* PtGe (No. 216): PET-MAD-S 1.6 (machine-learned potential) (remark: without LO-TO splitting) highest optical phonon frequency at Γ 228 1/cm